First-principles data

luzonite-type Ga0.75Al0.25As, zinc-on-gallium substitution (Zn_Ga), an ordered alloy
functional: HSE
distance from the Zn atom to its nearest neighbour, As (charge -1): 2.45 Å
displacement of the Zn atom from the lattice site (charge -1): 0.00 Å

N dangling bond + F, backed by two Si, near the interface of Si3N4 on polar Al0.25Ga0.75N faces, 3.3 Å into the amorphous Si3N4 from interface 1, the metal face, (0001), of Al0.25Ga0.75N against Si3N4
functional: r²SCAN
remark: one site in one model; the defect moves or rebonds away from this site; the site was built around H, so may be tight; a lower structure may be missing; the passivant doesn't stay bonded at the defect; not checked against measurements
binding energy (positive if bound) relative to interstitial F 4.7 Å into the amorphous Si3N4 (Fermi level at mid-gap of Al0.25Ga0.75N): -1.13 eV
binding energy (positive if bound) relative to interstitial F 4.7 Å into the amorphous Si3N4 (Fermi level at the CBM of Al0.25Ga0.75N): -1.13 eV

amorphous Ti30Si45C25, melt-quenched
functional: GGA-PBEsol
remark: some light atoms bonded to each other; not fully relaxed; a learned potential made the glass
density: 3.88 g/cm³

one Se atom on free-standing 1H-MoS2 monolayer containing one O_S substitution in the upper S sublayer
functional: r2SCAN+rVV10
remark: r2SCAN+rVV10 missed the one such barrier measured; bonds of the sheet break open; new bonds form within the sheet
energy relative to the free atom (at the transition state for passing through): 5.79 eV
energy relative to an adatom on the pristine sheet (at the transition state for passing through): 7.29 eV

bare, unpassivated NiSi(010) (space group No. 62, Pnma setting, b shortest), intact adsorbed BH3, coverage 0.89 per nm²
functional: r2SCAN on r2SCAN+rVV10 geometries
remark: the thin slab distorts; the surface is metastable, as it has a lower form
work function with the adsorbate: 4.73 eV

SiH2I2/CoSi(100) (Co/Si termination, Cp precoverage 1.9 nm⁻²), 1.56 nm² cell
functional: optB88-vdW//rev-vdW-DF2
remark: the same calculation in rev-vdW-DF2 missed its lab check on clean surfaces; it may split as it lands; an adsorbate has partly split; an adsorbed state may be short-lived; the clean surface's cell may differ in width
change in adsorption energy from the clean surface (positive if weaker): -0.07 eV

O vacancy close to the Si(001)/Si2N2O interface, 1.9 Å into the amorphous Si2N2O from interface 1, at a site bonded to 2 Si, Fermi level at the VBM of Si, against O2 molecules
functional: HSE
remark: one site in one model; not checked against measurements
formation energy (charge +2): 6.64 eV
formation energy (charge +1): 7.13 eV
formation energy (charge 0): 5.07 eV

TiO2 in the rutile structure with Ti partially replaced by Ta and Li (3 and 1, respectively, in 16 formula units), lowest arrangement found, stress-free, space group Cm, the ideal rutile cell's axes a ≤ b
functional: DFT-LDA
remark: the same calculation in PBEsol on the r2SCAN+rVV10 structure missed its lab check; the rutile cell can't hold a distortion that may lower it
optical permittivity along a: 6.76
optical permittivity along b: 6.76
optical permittivity along c: 7.91

diamond cubic Si in Fd-3m, Au on Si's site next to Bi on Si's site, charge +1, spin 3/2, about C3v symmetry, nucleus: Si with 3 Si at 2.34 Å and 1 Au at 2.41 Å, 2.41 Å from the atom with the most spin, mean of 3 alike
functional: DD-PBE0 on HSE06 geometries
remark: the ground state is unsure; the isotropic part lacks core polarization
isotropic ²⁹Si hyperfine coupling a: -18.5 MHz
axial ²⁹Si hyperfine coupling b (A∥ = a + 2b): -9.95 MHz

upward diffusion of subsurface boron at the Si/Ti-terminated (210) facet of TiSi, axes b < c < a, 1.0 B atoms/nm², from its most stable site up to 2.15 Å deep to that on the surface
functional: RPBE on rescaled rev-vdW-DF2 geometries
remark: not checked against measurements; run without spin, though it may be magnetic; a host atom moved far off its site; the saddle leads to a state with a displaced host atom
overall barrier (without zero-point energy): 1.98 eV

HNMe2 adsorbed on bare monoclinic WO3(001), coverage 0.92 per nm², intact
functional: r2SCAN+rVV10
deformation energy of the surface: 0.27 eV
deformation energy of the adsorbate: 0.07 eV
interaction energy of the deformed adsorbate and surface: -2.00 eV
nonlocal dispersion term of the adsorption energy: -0.39 eV

monoclinic ZrO2 in P21/c, interstitial O, net spin 1 μB at charge -1 and 0 μB at charge -2
functional: r²SCAN
remark: one charge is never the lowest (negative U); such values missed their lab check
effective phonon energy (charge -1, along the -1/-2 configuration coordinate): 28 meV
relaxation energy (charge -2, from the geometry of charge -1): 1.69 eV
Huang Rhys factor (charge -2, from the geometry of charge -1): 48
effective phonon energy (charge -2, along the -1/-2 configuration coordinate): 31 meV
emission width at 0 K (electron capture at charge -1): 0.62 eV

amorphous Ga-Zn-O with Ga:Zn = 2:1, O atom (bonded to 2 Ga and 1 Zn; 3.08 Å from the defect) at an O vacancy (charge 0; the missing O was bonded to 3 Ga; nearest metals Ga at 1.5 Å, Ga at 1.9 Å, Ga at 2.2 Å, Ga at 3.1 Å and Zn at 3.4 Å)
functional: r²SCAN
remark: such values missed their lab check; a learned potential made the glass; includes a lasting rearrangement of the glass
quadrupole coupling C_Q of ¹⁷O: 5.34 MHz
field-gradient asymmetry η: 0.68

Bi_2 on clean GaAs(110), lowest form found, unreacted with the surface
functional: HSE06+D3(BJ)//r2SCAN+rVV10
remark: the same calculation in r2SCAN+rVV10 missed its lab check
binding energy per atom against isolated adatoms (positive if bound): 0.34 eV
energy to detach one atom as an isolated adatom: 0.68 eV
binding energy per atom against free atoms (positive if bound): 2.37 eV

O vacancy with 2 N in place of 2 O beside it near the interface of Al2SiO5 on GaN(0001), 0.8 Å into the amorphous Al2SiO5 from interface 1, the Ga face, (0001), of GaN against Al2SiO5
functional: HSE
remark: one site in one model; its depth differs with its charge; this method missed its lab check
isotropic N-14 hyperfine coupling of the atom with the most spin (charge state +1): 26.4 MHz

ferroelectric orthorhombic HfO2, nitrogen-on-oxygen substitution (N_O), on the O site with 3 Hf neighbours at a mean 2.10 Å, net spin 1 μB at charge +2 and 0 μB at charge +1, in a metastable form at charge +1
functional: HISS
remark: such values missed their lab check
vertical emission energy if radiative (electron capture at charge +2): 2.93 eV
vertical photoionization energy (electron release from charge +1): 5.58 eV
vertical emission energy if radiative (hole capture at charge +1): 1.38 eV
vertical photoionization energy (hole release from charge +2): 4.04 eV

hexagonal La2O3 in P-3m1, #164, nitrogen-on-oxygen substitution (N_O), net spin 0 μB at charge +1 and 1 μB at charge 0, in a metastable form at charge 0
functional: r²SCAN
remark: one charge is never the lowest (negative U); this method missed its lab check
transition level above valence band (+1/0): 3.58 eV
transition level below conduction band (+1/0): 0.64 eV

amorphous In-Ga oxide (In:Ga = 2:1), O atom (bonded to 2 In and 1 Ga; 3.47 Å from the defect) at interstitial H (charge -1; as a hydroxyl; nearest metals In at 2.1 Å, In at 2.4 Å, In at 2.4 Å, In at 2.7 Å and In at 2.8 Å)
functional: HSE06 on r2SCAN geometries
remark: such values missed their lab check; a learned potential made the glass; the structure isn't a minimum in HSE06; it may ionize in a larger cell; metals trap two of the electrons, and in HSE06 such forms are almost never as stable as charge +1
quadrupole coupling C_Q of ¹⁷O: 5.06 MHz

clean rutile TiO2(110), reaction NH3 → NH2* + H* (dissociative adsorption), 1.15 nm² cell
functional: RPBE//r2SCAN+rVV10
remark: not checked against measurements; sensitive to the slab's thickness
adsorption energy before reaction (negative if bound): -0.69 eV
reaction energy (from the separated reactants to the product): 0.06 eV

amorphous InGaZnO4 (cooled at 3 K/ps), Zn atom (bonded to 5 O; 3.18 Å from the defect) at an O vacancy (charge +2; the missing O was bonded to 2 In and 1 Ga; nearest metals Ga at 2.3 Å, In at 2.5 Å, Zn at 2.6 Å, In at 2.9 Å and Zn at 3.2 Å)
functional: HSE06 on r2SCAN geometries
remark: such values missed their lab check; a learned potential made the glass; includes a lasting rearrangement of the glass
quadrupole coupling C_Q of ⁶⁷Zn: 21.3 MHz

GaN (10-10) surface, bare before adsorption, with 8.1 × 10¹⁴ H atoms/cm² adsorbed, reaction 1/2 H2(g) → H(surface), 0.99 nm² cell
functional: HSE06//r2SCAN+rVV10
remark: not checked against measurements
mean reaction energy (from zero up to this coverage): -0.98 eV
mean reaction energy (from 6.1 per nm² up to this coverage): -1.01 eV

am-In2O3, O atom (bonded to 3 In at 2.02 to 2.12 Å), defect-free, quenched sample 7
functional: r²SCAN
remark: such values missed their lab check; a learned potential made the glass
quadrupole coupling C_Q of ¹⁷O: 5.33 MHz
field-gradient asymmetry η: 0.54

a-InGaZnO (In:Ga:Zn = 1:2:1), Zn atom (neighbours O at 1.90, 2.00, 2.01 and 2.08 Å; nearest metal Ga at 2.79 Å; 2.09 Å from the defect) at an O vacancy (charge +2; the missing O was bonded to 1 In and 2 Zn; nearest metals Zn at 2.0 Å, In at 2.0 Å, Zn at 2.1 Å, Ga at 3.5 Å and In at 3.7 Å)
functional: r²SCAN
remark: not checked against measurements; a learned potential made the glass; includes a lasting rearrangement of the glass; without the cell's charged background, about 0.2 eV higher per unit of positive charge; with the core hole its sign may differ
initial-state Zn 1s binding-energy shift (relative to its element's mean in the defect-free film): 0.86 eV
initial-state Zn 1s binding-energy shift (relative to the same atom without the defect): 0.86 eV

hydroxylated α-cristobalite SiO2(101) (single silanols, 4.9 OH/nm²), reaction O-SiMe2(OMe)* + H2O → O-SiMe2(OH)* + MeOH (co-reactant's ligand exchange; following O-H* + SiMe2(OMe)2 → O-SiMe2(OMe)* + MeOH; the grafted Si is bonded to one O of the surface), 1.63 nm² cell
functional: r2SCAN+rVV10
highest occupied level of the slab (before the step, relative to vacuum): -7.34 eV
lowest unoccupied level of the slab (before the step, relative to vacuum): -1.15 eV
change in the cell's outward dipole (at the transition state, from the surface before the step): -0.05 e Å